Computed values

According to HSE06 on r2SCAN geometries, 3C-SiC (F-43m) with Ga on 3.12% of the C sites (1.5×10²¹ cm⁻³) (periodic array of neutral dopants, at the undoped r2SCAN lattice, no spin-orbit coupling) (remark: not checked against measurements; the valence band edge is ill-defined) has a shift on doping of the lowest level into which the valence band edge splits (majority spin) of -0.318 eV, a spectral weight of the lowest level into which the valence band edge splits (majority spin) of 71 %, a shift on doping of the second-lowest level into which the valence band edge splits (majority spin) of 1.076 eV and a spectral weight of the second-lowest level into which the valence band edge splits (majority spin) of 26 %.

According to r2SCAN+rVV10, non-polar orthorhombic (Pbcn) Hf0.5Zr0.5O2 with Lu on 3.12% of the cation sites and Ta on 3.12% of the cation sites (stress-free, one quasi-random Hf15Zr15LuTaO64 cell) has a volume per cation site of 36.69 Å³.